{"formula": "Zr4AuGa", "sg": "P4/mcc, #124", "case": "neutral Au-on-Zr antisite, 24-atom cell, from the pure elements", "xc": "PET-OMat-S (machine-learned potential)", "defect formation energy [eV]": 0.1}
{"formula": "ZnIn2TiO6", "sg": "R3", "case": "neutral In vacancy (site 2 of 2), 40-atom cell, from the pure elements", "xc": "r2SCAN+D3(BJ)-ATM", "defect formation energy [eV]": 8.5}
{"formula": "Sr2ZnGa4Al3", "sg": "P-4m2, #115", "case": "neutral vacancy on the Ga sublattice (site 1 of 3), 30-atom cell, from the pure elements", "xc": "DFT (PBEsol)", "defect formation energy [eV]": 1.2}
{"formula": "La8AsTe4S3", "sg": "R-3m, #166", "case": "neutral As-on-S antisite, 32-atom cell, from the pure elements", "xc": "DFT (PBEsol)", "defect formation energy [eV]": 1.2}
{"formula": "RbKSb2S4", "sg": "C2, #5", "case": "neutral S self-interstitial, 32-atom cell, from the pure elements", "xc": "DFT (PBEsol)", "defect formation energy [eV]": 0.6}
{"formula": "TiNbMo2Al12", "sg": "I4/mmm", "case": "neutral Nb-on-Al antisite (next to 8 Al, 2 Mo, 1 Nb and 1 Ti), 32-atom cell, from the pure elements", "xc": "DFT (PBEsol)", "defect formation energy [eV]": 1.5}
{"formula": "SnGe3", "sg": "Cmcm", "case": "neutral Ge vacancy (next to 2 Ge and 2 Sn), 32-atom cell, Ge-rich", "xc": "DFT-LDA", "remark": "doubtful: it includes the strain energy of another functional's geometry", "defect formation energy [eV]": 1.8}
{"formula": "LaCoN3", "sg": "P-1, #2", "case": "neutral vacancy on the Co sublattice, 30-atom cell, from the pure elements", "xc": "r2SCAN+rVV10", "defect formation energy [eV]": 1.0}
{"formula": "LaBiO2Te", "sg": "I4mm", "case": "neutral Bi-on-La antisite, 25-atom cell, from the pure elements", "xc": "MACE-MPA-0 (machine-learned potential)", "defect formation energy [eV]": 5.3}
{"formula": "HfSnS2Te2", "sg": "Cm, #8", "case": "neutral vacancy on the Sn sublattice (next to 2 S and 4 Te), 36-atom cell, from the pure elements", "xc": "SCAN+rVV10", "remark": "doubtful: it includes the strain energy of another functional's geometry", "defect formation energy [eV]": 1.8}
{"formula": "SnGe5", "sg": "P3m1", "case": "neutral Sn-on-Ge antisite (site 5 of 10), 48-atom cell, Sn-rich", "xc": "HSE06 hybrid DFT", "remark": "doubtful: it includes the strain energy of another functional's geometry", "defect formation energy [eV]": 0.2}
{"formula": "AgHg2InSe4", "sg": "I-42m, #121", "case": "neutral vacancy on the In sublattice, 32-atom cell, from the pure elements", "xc": "DFT (PBEsol)", "defect formation energy [eV]": 3.3}
{"formula": "InGa6AlSb8", "sg": "P1, #1", "case": "neutral In-on-Ga antisite (site 6 of 6), 32-atom cell, from the pure elements", "xc": "MACE-MPA-0 (machine-learned potential)", "defect formation energy [eV]": 0.1}
{"formula": "Ti4Pt4Ge3Si", "sg": "R3m, #160", "case": "neutral vacancy on the Pt sublattice (site 3 of 4), 36-atom cell, from the pure elements", "xc": "DFT (PBEsol)", "defect formation energy [eV]": 3.5}
{"formula": "antifluorite Mg2Si", "case": "neutral Mg-on-Si antisite, 48-atom cell, Si-rich", "xc": "LAK", "defect formation energy [eV]": 3.5}
{"formula": "La2Pd4Zn3In", "sg": "P-4m2, #115", "case": "neutral La-on-Pd antisite (site 1 of 3), 30-atom cell, from the pure elements", "xc": "r2SCAN meta-GGA", "defect formation energy [eV]": 2.1}
{"formula": "Sc3Ge2", "sg": "R-3", "case": "neutral Sc interstitial, 30-atom cell, Sc-rich", "xc": "BEEF-vdW", "remark": "doubtful: it includes the strain energy of another functional's geometry", "defect formation energy [eV]": 0.5}
{"formula": "Cs2GeBr6", "sg": "Fm-3m, #225", "case": "neutral Br-on-Ge antisite, 36-atom cell, from the pure elements", "xc": "PBEsol+D3(BJ)", "remark": "doubtful: it includes the strain energy of another functional's geometry", "defect formation energy [eV]": 3.3}
{"formula": "Sc4PdNi2Cu", "sg": "R-3m, #166", "case": "neutral Cu-on-Sc antisite (next to 3 Cu, 4 Ni and 1 Pd), 32-atom cell, from the pure elements", "xc": "r2SCAN+SOC", "defect formation energy [eV]": 1.3}
{"formula": "HfZr2Cu", "sg": "P4/mmm, #123", "case": "neutral Zr self-interstitial, 32-atom cell, from the pure elements", "xc": "HSE06 hybrid DFT", "remark": "doubtful: it includes the strain energy of another functional's geometry", "defect formation energy [eV]": 4.2}
{"formula": "Ca4RhPd3", "sg": "P4/mmm, #123", "case": "neutral Pd-on-Rh antisite, 32-atom cell, from the pure elements", "xc": "r2SCAN meta-GGA", "defect formation energy [eV]": -0.7}
{"formula": "In8P3As5", "sg": "R3m, #160", "case": "neutral vacancy on the As sublattice (site 5 of 5), 48-atom cell, from the pure elements", "xc": "HSE06 hybrid DFT", "remark": "doubtful: it includes the strain energy of another functional's geometry", "defect formation energy [eV]": 3.1}
{"formula": "TaPd2Cu", "sg": "I4/mmm", "case": "neutral Cu-on-Pd antisite, 32-atom cell, from the pure elements", "xc": "PET-OMat-S (machine-learned potential)", "defect formation energy [eV]": 1.1}
{"formula": "TiVN", "sg": "P3m1, #156", "case": "neutral vacancy on the N sublattice, 27-atom cell, from the pure elements", "xc": "SevenNet-0 (machine-learned potential)", "defect formation energy [eV]": 3.9}
{"formula": "SrZnC2N4", "sg": "P21/m, #11", "case": "neutral vacancy on the Sr sublattice, 32-atom cell, from the pure elements", "xc": "DFT-LDA", "remark": "doubtful: it includes the strain energy of another functional's geometry", "defect formation energy [eV]": 8.9}
{"formula": "Hf6Zr2CN7", "sg": "Pmmm, #47", "case": "neutral vacancy on the Zr sublattice (next to 2 C and 4 N), 32-atom cell, from the pure elements", "xc": "PET-OMAD-S (machine-learned potential)", "defect formation energy [eV]": 4.1}
{"formula": "ScRuNiSi2", "sg": "I-4m2, #119", "case": "neutral Si-on-Ni antisite, 25-atom cell, from the pure elements", "xc": "HSE06 hybrid DFT", "remark": "doubtful: it includes the strain energy of another functional's geometry", "defect formation energy [eV]": 1.7}
{"formula": "NbMo11Al4", "sg": "I-42m, #121", "case": "neutral Nb-on-Mo antisite (site 1 of 3), 32-atom cell, from the pure elements", "xc": "r2SCAN meta-GGA", "defect formation energy [eV]": -0.1}
{"formula": "PbC2N2S2", "sg": "C2/c, #15", "case": "neutral N self-interstitial, 28-atom cell, from the pure elements", "xc": "HSE06 hybrid DFT", "defect formation energy [eV]": 2.2}
{"formula": "MgCd5S6", "sg": "P3m1, #156", "case": "neutral vacancy on the Cd sublattice (site 3 of 5), 48-atom cell, from the pure elements", "xc": "r2SCAN meta-GGA", "defect formation energy [eV]": 4.6}
{"formula": "Ba2ZrTiO6", "sg": "Fm-3m, #225", "case": "neutral Zr-on-Ti antisite, 40-atom cell, from the pure elements", "xc": "r2SCAN meta-GGA", "defect formation energy [eV]": -0.5}
{"formula": "Ga2Al3As3Sb2", "sg": "Imm2, #44", "case": "neutral Al-on-Ga antisite (next to 4 As), 30-atom cell, from the pure elements", "xc": "PET-OMat-S (machine-learned potential)", "defect formation energy [eV]": -0.3}